Computed values

At the transition-state theory on HSE06-D3(BJ)//r2SCAN+rVV10 level, the reaction CoCp(CO)2 → Co(C5H5)(CO)* + CO (CoCp(CO)2 = dicarbonyl(cyclopentadienyl)cobalt) on amorphous HfO2 with 6.7 OH/nm² (1.19 nm² periodic slab, gas held at 10 Pa) (remark: r2SCAN+rVV10 missed its lab check on sticking probabilities; a higher saddle may lie on the way; one patch of a glass that a learned potential made; other bonds change too; the saddle may be that of another motion) shows a log10(r_net / s⁻¹) per site at 150 °C, competing reactions neglected of -5.8, a log10(r_net / s⁻¹) per site at 250 °C, competing reactions neglected of -4.8, a log10(r_net / s⁻¹) per site at 350 °C, competing reactions neglected of -4.1 and a log10(r_net / s⁻¹) per site at 450 °C, competing reactions neglected of -3.6.

At the r2SCAN+rVV10 level, the reaction C2H5S* + H2O → EtSH + OH* at a full inhibitor layer of ethanethiol (bound by EtSH → C2H5S* + ½ H2; 6.1 per nm²) on bare tungsten(110) (1.48 nm² supercell) shows a d_TS(H–S) of the bond formed in the reaction of 1.56 Å, an O–H separation at the saddle point for the bond that breaks of 1.26 Å, a smallest of the 3 scissile sulfur–tungsten bond distances at the transition state of 2.45 Å, a longest sulfur–tungsten distance in the transition state among the 3 such bonds broken in the reaction of 3.22 Å, a lower bound on the magnitude of the imaginary vibrational frequency at the transition state of 896 1/cm and a zero-point energy correction to the transition-state energy relative to the separated reactants of -0.01 eV.

At the r2SCAN+rVV10 level, the reaction C4H11O3Si* + H2O → Si(nBu)(OH)3 + OH* at a full inhibitor layer of butyltrihydroxysilane (bound by Si(nBu)(OH)3 + NH2* → SiC4H11O3* + NH3; 3.4 per nm²) on amorphous Si3N4 with 4.3 NH2 and 4.3 NH per 100 Å² of surface (1.16 nm² supercell) (remark: this method missed its lab check on layers' densities and losses; its edge-sharing tetrahedra may be unusually reactive; one patch of a glass that a learned potential made; the slab has a lower form) shows an E_TS − E_IS, with the adsorbed state as initial state (IS) of 1.70 eV, an apparent activation energy relative to the separated reactants of 1.17 eV, an adsorbed-product state energy with respect to the isolated reactants of 0.03 eV, an energy of the separated products relative to the separated reactants of 1.29 eV and an energy cost of desorbing the volatile by-product of 1.26 eV.

According to transition-state theory on rev-vdW-DF2//r2SCAN+rVV10, the reaction C2H5S* → C2H5* + S* at a full inhibitor layer of diethyl disulfide (bound by Et2S2 → 2 C2H5S*; 2.7 per nm²) on bare copper(111) (1.48 nm² supercell) (remark: r2SCAN+rVV10 missed its lab check on layers' densities and losses; the products may lie far above their lowest places; with estimated vibrations) has a log10 of the back-reaction rate constant in s⁻¹ at 250 °C of 6.0.

At the optB88-vdW//r2SCAN+rVV10 level, the reaction MoO2Cl2 → MoO2Cl* + Cl* at a full inhibitor layer of p-toluidine (bound by toluidine → C7H8N* + ½ H2; 5.6 per nm²) on clean TiN(100) (1.78 nm² supercell) (remark: not checked against measurements; from a constrained structure, not a true saddle; the inhibitors move aside, over an unknown barrier) shows an apparent activation energy relative to the separated reactants of 3.58 eV, an E_TS − E_IS, with the adsorbed state as initial state (IS) of 4.17 eV and an E_TS(inhibited) − E_TS(uninhibited), each at its best site of 7.07 eV.

According to transition-state theory on optB88-vdW//r2SCAN+rVV10, the reaction Mo(MeCp)(CO)(NO)* + H2 → MoH(CO)(NO)* + MeCpH on amorphous MoO3 with 4.1 OH per nm² (a model of molybdenum's native oxide), carrying the product of Mo(MeCp)(CO)2(NO) → Mo(MeCp)(CO)(NO)* + CO (1.46 nm² periodic slab, gas held at 10 Pa) (remark: not checked against measurements; a higher saddle may lie on the way; a lower path may exist; a spin crossing wasn't calculated; one patch of a glass that a learned potential made; the precursor's own reaction is doubtful) has an Arrhenius activation energy for reaction from the adsorbed state (250 °C) of 1.64 eV, a log10 of the forward rate constant from the adsorbed state (s⁻¹) at 250 °C of -4.2, a log10 of the back-reaction rate constant in s⁻¹ at 250 °C of 3.3 and a log10 of the reaction probability at 250 °C of -17.3.

At the ωB97M-V//r2SCAN+rVV10 level, the reaction C2H3O2* + NH3 → AcOH + NH2* at a full inhibitor layer of acetic acid (bound by AcOH + OH* → C2H3O2* + H2O; 0.7 per nm²) on methylated amorphous SiO2 with 2.8 Si-CH3/nm² and 1.4 OH/nm² (model of SiOCH) (1.45 nm² supercell) (remark: r2SCAN+rVV10 missed its lab check on layers' densities and losses; a higher saddle may lie on the way; one patch of a glass that a learned potential made; the slab may have a lower form) shows an E_TS − E_IS, with the adsorbed state as initial state (IS) of 0.75 eV and an apparent activation energy relative to the separated reactants of 0.44 eV.

At the r2SCAN+rVV10 level, the reaction Ru(acac)2(CO)2 → Ru(acac)2(CO)* + CO* (Ru(acac)2(CO)2 = bis(acetylacetonato)dicarbonylruthenium) at a full inhibitor layer of bis(dimethylamino)dimethylsilane (bound by SiMe2(NMe2)2 → SiC6H17N2* + ½ H2; 1.9 per nm²) on bare Ru(0001) (1.57 nm² cell) (remark: not checked against measurements; from a constrained structure, not a true saddle; the inhibitors move aside, over an unknown barrier; the top may be a constrained point on the way into the layer; the top may be too high) shows an apparent activation energy relative to the separated reactants of 0.91 eV and an E_TS(inhibited) − E_TS(uninhibited), each at its best site of 4.72 eV.

At the transition-state theory on rev-vdW-DF2//r2SCAN+rVV10 level, the reaction Mo(CO)6 → Mo(CO)5* + CO* at a full inhibitor layer of N,N-dimethylaniline (bound by PhNMe2 → C8H10N* + ½ H2; 2.0 per nm²) on bare molybdenum(110) (1.54 nm² periodic slab, gas held at 10 Pa) (remark: not checked against measurements; from a constrained structure, not a true saddle; with estimated vibrations) shows an Arrhenius activation energy for reaction from the adsorbed state (250 °C) of 0.37 eV, a log10 of the forward rate constant from the adsorbed state (s⁻¹) at 250 °C of 5.4 and a log10 of the reaction probability at 250 °C of -7.3.

According to transition-state theory on optB88-vdW//r2SCAN+rVV10, the reaction Si-H* + MoOCl4 → Si-Cl* + MoHOCl3 on H-covered Si0.5Ge0.5(100)-(2×1) in which both atoms of every dimer carry one H each (1.22 nm² periodic slab, gas held at 10 Pa) (remark: r2SCAN+rVV10 missed its lab check on sticking probabilities; a higher saddle may lie on the way; a lower path may exist; an electron probably moves on adsorption; one random arrangement of the alloy) has a log10(r_net / s⁻¹) per site at 150 °C, competing reactions neglected of -0.4, a log10(r_net / s⁻¹) per site at 250 °C, competing reactions neglected of -0.5, a log10(r_net / s⁻¹) per site at 350 °C, competing reactions neglected of -0.5 and a log10(r_net / s⁻¹) per site at 450 °C, competing reactions neglected of -0.5.